GaKGeO4 in C2 was studied in SCAN (remark: doubtful: it includes the strain energy of another functional's geometry), where its energy relative to the I-4 order with 100% unlike pairs equals 27.60 meV/atom. Experiment gives Ca3Al2O6 (Pa-3) a formation enthalpy of -3584.9 kJ/mol (298 K). Within HSE06, Ca3Al2O6 in I4/mmm is found to have a formation energy of -3.1 eV/atom. cubic InN (under +2.25% shear between [110] and [001]) was studied in r2SCAN, where its mean distance to the nearest neighbour equals 2.160 Å, its shortest distance from In to its first shell of neighbours equals 2.160 Å and its longest distance from In to its first shell of neighbours equals 2.170 Å. TaHf2S2Se4 in Cm was studied in r2SCAN-L (remark: doubtful: it includes the strain energy of another functional's geometry), where its formation energy equals -1.3 eV/atom.